Simulation summary

At the r2SCAN+rVV10//rev-vdW-DF2 level, the ring-opening step cyclo[C(CH2CH3)(O)CCCHCH]* -> CH3CH2C(C)(O)CHCHC* on the Rh(211) surface (remark: not checked against measurements; the slab's lower magnetic state isn't used) shows a ΔrE for separately adsorbed species of -0.67 eV.

At the r2SCAN+rVV10//rev-vdW-DF2 level, the reaction SiF4* → SiF3* + F* on Si-terminated IrSi(011) (axes b < a < c) (remark: not checked against measurements) shows a ΔrE for separately adsorbed species of -1.52 eV.

At the rev-vdW-DF2 level, COH* → OH* + C* on Al-terminated RuAl(100) (remark: not checked against measurements) shows a ΔrE for separately adsorbed species of -1.45 eV.

At the rev-vdW-DF2 level, the reaction MoO2Cl* → MoO2* + Cl* on Mo(321) (remark: this method puts whole depositions too far uphill) shows a ΔrE for separately adsorbed species of -0.93 eV.

According to HSE06-D3(BJ)//r2SCAN+rVV10, the reaction [C2H5S]* + HfCp(NMe2)3 → NMe2* + [C2H5S]Hf(C5H5)(NMe2)2 (HfCp(NMe2)3 = (cyclopentadienyl)tris(dimethylamido)hafnium) at a full inhibitor layer of ethanethiol (bound by EtSH + OH* → C2H5S* + H2O; 3.3 per nm²) on amorphous HfO2 with 6.7 OH/nm² (1.19 nm² periodic slab model) (remark: not checked against measurements; one patch of a glass that a learned potential made) has a reaction energy from the separated reactants to the adsorbed products of -0.68 eV.

According to rev-vdW-DF2, the reaction SiI* → I* + Si* on Si-terminated C49-TiSi2(021) (axes a < c < b) (remark: not checked against measurements) has a ΔrE for separately adsorbed species of -0.30 eV.

At the RPBE//rev-vdW-DF2 level, Ir(PF3)2* → Ir(PF3)* + PF3* on Al/Ir-terminated IrAl(110) (remark: this method puts whole depositions too far uphill) shows a ΔrE for separately adsorbed species of 0.06 eV.

According to RPBE//rev-vdW-DF2, the Langmuir–Hinshelwood step RuCl(CO)3* + AlH3Cl* → RuHCl(CO)3* + AlH2Cl* on Ru(0001) (remark: this method puts whole depositions too far uphill; a ligand is bound by another atom than usual) has a ΔrE for separately adsorbed species of 0.53 eV.

At the r2SCAN+rVV10//rev-vdW-DF2 level, the reaction SiH3SiHSiH3* → SiH3SiH* + SiH3* on Mo/Si-terminated tetragonal MoSi2(110) (remark: not checked against measurements; an adsorbate has partly split) shows a ΔrE for separately adsorbed species of 0.11 eV.

At the optB88-vdW//rev-vdW-DF2 level, the reaction ring-C6* → chain-C6* on Si-terminated MnP-type RhSi(011) (axes b < a < c) (chain-C6: a chain of bare carbon atoms, ring-C6: a ring of bare carbon atoms) (remark: not checked against measurements) shows a ΔrE for separately adsorbed species of -0.79 eV.

According to RPBE//rev-vdW-DF2, the reaction HCOOH* → HCO* + OH* on Cu(111) (remark: not checked against measurements) has a ΔrE for separately adsorbed species of 1.26 eV.

At the rev-vdW-DF2//r2SCAN+rVV10 level, the reaction GeCl2(g) → GeCl2* (addition to dangling bonds; the Ge atom bridges the two sites) at the two atoms of one dimer (bare Si and bare Si) on Si(001)-(2×1):H surface, apart from the reacting sites (2.36 nm² simulation cell) (remark: not checked against measurements) shows a ΔE_rxn from the separated reactants to the product of -1.49 eV.

According to rev-vdW-DF2//r2SCAN+rVV10, the reaction Si3H8 → SiH(SiH3)2* + H* (opening one of the surface's Si-O bonds) on dehydrated amorphous SiO2 with 1.4 free OH groups per nm² and strained, exposed Si atoms (1.45 nm² periodic slab model) (remark: not checked against measurements; one patch of a glass that a learned potential made; the slab has a lower form) has a reaction energy from the separated reactants to the adsorbed products of -1.60 eV.

According to rev-vdW-DF2//r2SCAN+rVV10, the reaction O-H* + MoCl5 → O-MoCl4* + HCl at a full inhibitor layer of 3-hexyne (bound by hexyne + H* → C6H11*; 2.7 per nm²), less one molecule per cell, on amorphous MoO3 slab with a surface OH density of 4.1 per nm², modeling the native oxide on molybdenum (1.46 nm² periodic slab model) (remark: not checked against measurements; one patch of a glass that a learned potential made) has a ΔE_rxn (separated reactants → separated products) of 0.23 eV.

At the optB88-vdW//rev-vdW-DF2 level, the reaction Al(Cp)* → Al* + (Cp)* on Al/Ni-terminated NiAl(110) (remark: this method puts whole depositions too far uphill) shows a ΔrE for separately adsorbed species of 1.30 eV.

At the optB88-vdW//rev-vdW-DF2 level, the transfer of one chlorine atom from adsorbed MoO2Cl2 to the Mo/N-terminated β-Mo2N(001) surface to leave adsorbed MoO2Cl (remark: this method puts whole depositions too far uphill) shows a ΔrE for separately adsorbed species of 0.33 eV.